Simulation summary

- C15 Al2Lu: DFT-PBEsol (remark: not checked against measurements) ρ₀λ product (constant mean free path approximation) 13.9 ×10⁻¹⁶ Ω m²
- amorphous Ga-Zn oxide (Ga:Zn = 1:5), Zn atom (neighbours O at 1.96, 2.03 and 2.06 Å; nearest metal Zn at 2.55 Å; 4.14 Å from the defect) at an O vacancy holding one H (charge 0; as H on metal; the missing O was bonded to 1 Ga and 2 Zn; nearest metals Ga at 1.6 Å, Zn at 2.1 Å, Zn at 2.9 Å, Zn at 3.1 Å and Zn at 3.5 Å): HSE06 on r2SCAN geometries (remark: not checked against measurements; a learned potential made the glass; the isotropic part lacks core polarization; this form is never the stable one in HSE06) zinc-67 isotropic hyperfine constant 273 MHz, ⁶⁷Zn hyperfine principal value (smallest in magnitude) 261 MHz, ⁶⁷Zn hyperfine tensor eigenvalue of second-largest magnitude 264 MHz, largest-magnitude principal component of the zinc-67 hyperfine interaction 295 MHz
- amorphous HfO2 on an amorphous Al2O3 substrate, O atom (bonded to 1 Al at 1.84 Å and 2 Hf at 2.08 to 2.12 Å; 2.8 Å from the defect's centre; 1.7 Å into the amorphous HfO2 from the interface) at an O vacancy (charge +1; spin moment 1 μB; 3.1 Å into the amorphous HfO2 from the interface) in a stack: PBEsol ΔSCF on HSE06 geometries (remark: atoms' shifts narrowly missed their lab check; one small model of the interface) initial-state component of the O 1s binding-energy shift, referenced to the average peak position inside the pristine a-HfO2 0.44 eV, final-state relaxation component of the oxygen 1s photoemission shift from the average line inside the amorphous HfO2 before the defect is introduced 0.24 eV
- COH on Ru(10-11): rev-vdW-DF2 adsorbate net charge from Bader charge analysis -0.50 e, change in work function due to adsorption of one adsorbate per 0.93 nm² -0.18 eV, wavenumber of the stiffest harmonic adsorbate mode 3541 cm^-1
- AlH(CH3)2 on Al-terminated θ-CuAl2(001): detailed balance with unit sticking on RPBE//rev-vdW-DF2 (remark: the same calculation in rev-vdW-DF2 missed its lab check on binding energies) desorption rate constant at 200 °C, log10(k/s⁻¹) 7.5, desorption rate constant at 300 °C, log10(k/s⁻¹) 9.1, desorption rate constant at 400 °C, log10(k/s⁻¹) 10.2
- Si dangling bond backed by three Si atoms near the interface of SiO2 on Si0.75Ge0.25(001) under strain to Si, 0.8 Å into the Si0.75Ge0.25 from interface 2, total charge 0, reaction: Si• + H2 → Si-H + H: r2SCAN+rVV10 (remark: one path at one site in one model; the released atom ends up bonded, not free; an end point may not be fully relaxed; the path dips below its end; the same calculation in HSE06 missed its lab check) energy change from the isolated neutral dangling bond and gaseous H2 to the final state 0.38 eV
- chlorine–molybdenum neutral-atom pair in isolation, lowest state identified, atoms colliding head-on, vs. initial relative kinetic energy: scalar-relativistic LDA (remark: not checked against measurements) closest-approach distance at 1 eV 1.682 angstrom, closest-approach distance at 3 eV 1.624 angstrom, closest-approach distance at 10 eV 1.482 angstrom, closest-approach distance at 30 eV 1.282 angstrom, closest-approach distance at 100 eV 1.023 angstrom, closest-approach distance at 300 eV 0.792 angstrom
- α-quartz SiO2 [P3221, no. 154], Pd substituting for Si (PdSi): DFT-HSE06 (remark: less sure for a partly filled d or f shell; a charge may not be stable; the host's gap may be too narrow) ε(-3/-4) − E_v 7.56 eV, E_c − ε(-3/-4) 0.26 eV
- gaseous GaCl2(OtBu), name: (tert-butoxo)dichlorogallium: ωB97M-V//ωB97X-D3(BJ) ΔE_relax (cation, neutral geometry → cation geometry) -0.79 eV, ΔE for anion relaxation from the neutral equilibrium structure -1.44 eV
- chromium–rhenium neutral-atom pair in isolation, for the lowest-energy unrestricted determinant found: scalar-relativistic r2SCAN expectation value of S² at a separation of 0.7 Å 0.89, expectation value of S² at a separation of 0.8 Å 0.78, expectation value of S² at a separation of 0.9 Å 0.78, expectation value of S² at a separation of 1 Å 0.79, expectation value of S² at a separation of 1.1 Å 0.80, expectation value of S² at a separation of 1.2 Å 0.80
- Sc-decorated Σ5 (210)[001] symmetric tilt GB in face-centred cubic Cu, substituted for Cu, areal solute concentration 1.17 atoms/nm²: LAK + Landauer transport (remark: the same calculation in r2SCAN missed its lab check on pure metals' clean boundaries; the solute changed the boundary's structure; may not be converged) solute-induced increase in specific grain boundary resistance 0.083 fΩ m², RA 0.228 fΩ m², mean electron reflectance 20.9 %, Landauer conductance per unit area 0.9136 ×10¹⁵ S/m²
- AlN(0001), with NH2 on three in four of the top Al atoms and NH3 on the rest, tricarbonyl(cycloheptatriene)molybdenum adsorbed, 1.00 nm² cell, gas at 10 Pa: transition-state theory on rev-vdW-DF2//r2SCAN+rVV10 (remark: not checked against measurements; the polar slab has an unscreened field) log10 of the equilibrium fractional coverage of the molecular (non-dissociated) precursor state at 250 °C, ignoring its reactions -8.9
- amorphous HfO2 with 6.7 OH per nm², reaction HfCl4 → HfCl3* + Cl* at a full inhibitor layer of benzenethiol (bound by PhSH + OH* → C6H5S* + H2O; 4.2 per nm²), less one molecule per cell,, 1.19 nm² cell: ωB97M-V//r2SCAN+rVV10 (remark: not checked against measurements; one patch of a glass that a learned potential made) reaction energy to the adsorbed products, relative to the separated reactants -0.84 eV
- the reaction AlH3(N(CH3)3)* → AlH2(N(CH3)3)* + H* on Al/Ni-terminated NiAl(110) precovered with 4.3 CO per nm², 0.94 nm² cell: harmonic transition-state theory on optB88-vdW//rev-vdW-DF2 (remark: the same calculation in rev-vdW-DF2 missed its lab check on clean surfaces' barriers; may be too fast, as any rise to the separated fragments isn't counted) log10(k_f/s⁻¹) at 200 °C 11.5, log10(k_f/s⁻¹) at 300 °C 11.7, log10(k_f/s⁻¹) at 400 °C 11.9, log10 of the reactive sticking probability at 300 °C, assuming no blocking by the layer 0.0
- H-covered Ge(001)-2×1, reaction H* + H* → H2(g) (recombinative desorption; both atoms leave one Ge atom) with both atoms from the first of two neighbouring top atoms that aren't dimerised (GeH-H and GeH-H), periodic surface cell, 2.56 nm²: ωB97M-V//r2SCAN+rVV10 with a CCSD(T) cluster correction (remark: not checked against measurements) reaction energy including product desorption 1.14 eV, ΔE(ads. products), pre-desorption reaction energy 1.22 eV
- the reaction CH3CH(CH3)OH* → CH3CH(CH2)OH* + H* on Co(0001): r2SCAN+rVV10//rev-vdW-DF2 (remark: not checked against measurements) energy of reaction with all species adsorbed separately 0.01 eV
- aluminum replacing hafnium paired with a vacancy of oxygen at the 180-degree domain wall on (010) in polar orthorhombic (Pca21) HfO2, tetragonal distortion in antiphase across a Pbca-like boundary, polar layers not offset, net charge +1, pair at nonpolar parent coordinates (0, 0, 0) and (0.25, -0.25, -0.25), O site of coordination number 3, 53 Å² of boundary per pair: r2SCAN on r2SCAN+rVV10 geometries (remark: not checked against measurements; uncorrected for its images' field, which can attract the wall) defect-to-DW binding energy (positive means attraction) -0.004 eV, absolute value of the defect energy difference between the two domains 0.710 eV
- gas-phase oxidative addition of HCl to MoI4 to form MoHClI4: transition-state theory with Eckart tunneling on PW6B95-D3(BJ)//ωB97X-D3(BJ) (remark: the same calculation in ωB97M-V missed its lab check on rates; needs a change of spin, so may be far slower; may be far slower at low pressure; a path in another spin may be far faster) singlet-channel log₁₀[k_∞(100 °C)/(cm³ molecule⁻¹ s⁻¹)] -30.3, singlet-channel log₁₀[k_∞(200 °C)/(cm³ molecule⁻¹ s⁻¹)] -26.6, singlet-channel log₁₀[k_∞(300 °C)/(cm³ molecule⁻¹ s⁻¹)] -24.2, singlet-channel log₁₀[k_∞(400 °C)/(cm³ molecule⁻¹ s⁻¹)] -22.4
- amorphous In-Ga oxide (In:Ga = 1:5), Ga atom (bonded to 4 O and 1 H; to 5 O without the defect; 2.09 Å from the defect) at an O vacancy holding one H (charge +1; as H on metal; the missing O was bonded to 3 Ga; nearest metals Ga at 1.8 Å, Ga at 2.2 Å, Ga at 2.3 Å, Ga at 2.8 Å and Ga at 3.4 Å): DFT-r2SCAN (remark: not checked against measurements; a learned potential made the glass; without the cell's charged background, about 0.2 eV higher per unit of positive charge; with the core hole its sign may differ) Ga 1s XPS binding energy shift (initial-state approximation) referenced to the mean of all Ga sites in the defect-free film 0.57 eV, initial-state ΔBE(Ga 1s) vs. the same atom without the defect 0.63 eV
- CuAu-I ordered InGaAs2 [P-4m2], interstitial As, In and Ga in alternate (001) planes (the real alloy is mostly random), charge +1, atom: Ga with 3 As at 2.33 to 2.39 Å, part of the defect: r2SCAN ΔSCF (remark: such values missed their lab check, which had only other elements; one k-point can split like atoms by about 0.3 eV) change in gallium 2p binding energy from its perfect-crystal value 0.42 eV, initial-state Ga 2p binding-energy shift with respect to the pristine crystal 0.51 eV, screening contribution to the Ga 2p binding-energy shift with respect to the pristine crystal -0.09 eV
- Si(110), with one H on each top Si atom, after replacing 0.8 H per nm² by Br, 1.25 nm² cell: r2SCAN+rVV10 avg. Bader partial charge, added Br on 1 Si -0.69 e, mean Br-Si bond length for added Br bonded to 1 Si 2.260 angstrom
- tetragonal (P42/nmc) Hf0.5Zr0.5O2 co-doped with 12.5 at.% In and 12.5 at.% Nb (cation basis), relaxed lattice parameters and positions (zero stress), one Hf12Zr12In4Nb4O64 SQS, no configurational averaging: DFT (LDA) (remark: not checked against measurements) shortest cell edge in the pseudocubic setting 5.020 angstrom, intermediate pseudocubic lattice constant 5.026 angstrom, longest pseudocubic lattice constant 5.150 angstrom
- antimony–tellurium neutral-atom pair in isolation, energetically lowest electronic state obtained: scalar-relativistic r2SCAN energy of the next electron configuration found above the lowest at 0.35 Å separation 0.01 eV, energy of the next electron configuration found above the lowest at 0.4 Å separation 0.58 eV, energy of the next electron configuration found above the lowest at 0.7 Å separation 0.27 eV, energy of the next electron configuration found above the lowest at 0.9 Å separation 0.02 eV, energy of the next electron configuration found above the lowest at 1 Å separation 0.86 eV
- monoclinic Ga2O3, H–Mg complex (H_i–Mg_Ga), charge 0, at a 6-fold site of Ga, C1 symmetry, atom: the defect's H, with 1 O as neighbours: DFT-r2SCAN Einstein wavenumber ν̃_E in the stiffest direction with the remaining atoms held fixed 3359 cm^-1, second-highest vibrational wavenumber from the single-atom partial Hessian (all other atoms frozen) 1118 cm^-1, Einstein wavenumber along the softest principal axis (all other atoms fixed) 627 cm^-1
- P/RuAl(100) adlayer system with atomic P on the Al termination, cell cross-section 1.07 nm^2: r2SCAN+rVV10//rev-vdW-DF2 (remark: not checked against measurements; at best metastable in rev-vdW-DF2) ΔE_f per adsorbate at 14.9 nm^-2 vs. PH3(g) and H2(g), mean -0.37 eV
- gaseous TiMe⁺, triplet, cation of: methyltitanium: PBE0-D3(BJ)//ωB97X-D3(BJ) (remark: the singlet is spin-contaminated, so the true gap is probably about twice this) E(singlet) − E(triplet) 0.47 eV
- free-standing (100) slab of tetragonal (P42/nmc) Hf0.5Zr0.5O2 with 8 cation layers, bare slab biaxially strained by -1.5%, Hf and Zr on alternating cation planes, indices based on a 3.6 × 3.6 × 5.2 Å unit cell: r2SCAN on r2SCAN+rVV10 geometries (remark: not checked against measurements) bulk energy change from the unstrained monoclinic (P21/c) phase to the parent crystal at the slab's strain 135.0 meV per cation
- chromium–germanium neutral-atom pair in isolation, energetically lowest electronic state obtained: scalar-relativistic r2SCAN E_HOMO at R = 1.2 Å -3.80 eV, E_HOMO at R = 1.3 Å -4.04 eV, E_HOMO at R = 1.4 Å -4.26 eV, E_HOMO at R = 1.5 Å -4.46 eV, E_HOMO at R = 1.6 Å -4.64 eV, E_HOMO at R = 1.8 Å -4.78 eV
- gas-phase Ga(CH3)3···Zn(C2H5)2 adduct formed prior to ligand exchange to Ga(C2H5)(CH3)2 and Zn(C2H5)(CH3), total electron spin 0: ωB97X-D3(BJ) scissile Ga–C bond distance 2.00 angstrom, Mayer bond index of the Ga-C bond that the reaction cleaves 0.96, scissile Zn–C bond distance 2.00 angstrom, Mayer bond index of the Zn-C bond that the reaction cleaves 0.86, Ga-C bond distance (bond that forms during the reaction) 2.58 angstrom, bond order (Mayer) of the Ga–C bond formed on going from reactants to products 0.14
- bare (-111)-oriented monoclinic ZrO2 surface, ordered monolayer of the sulfonic acid C18H38O3S (R-SO3H → RSO3* + H*, R = octadecyl, H* on a surface anion), surface density 2.25 molecules per nm², 1 in each cell: r2SCAN+rVV10 on rev-vdW-DF2 geometries (remark: not checked against measurements) SAM formation energy per molecule vs the unfunctionalized surface and gas-phase precursor (negative if exothermic) -4.72 eV
- gaseous WO2H2, name: dihydridodioxotungsten: ωB97X-D3(BJ) net atomic charge of tungsten in the Hirshfeld scheme 0.78 e, Hirshfeld (stockholder) charge of each O atom -0.30 e, Hirshfeld (stockholder) charge of each H atom -0.09 e
- Si dangling bond back-bonded to three Si atoms near the Si2N2O/Si(001) interface, 1.0 Å into the Si from interface 2, total charge 0, reaction: Si• + HF → Si-F + H: HSE06 + transition-state theory with a kT/h prefactor (remark: one path at one site in one model; a route with other bond changes is lower; the released atom ends up bonded, not free; an end point may not be fully relaxed; not checked against measurements) decadic logarithm of the forward rate constant in 1/s, corrected for zero-point energy, at 125 °C 1.6, decadic logarithm of the forward rate constant in 1/s, corrected for zero-point energy, at 400 °C 6.5, common logarithm of the zero-point-corrected back-reaction rate in s⁻¹ at 125 °C -4.9, common logarithm of the zero-point-corrected back-reaction rate in s⁻¹ at 400 °C 2.6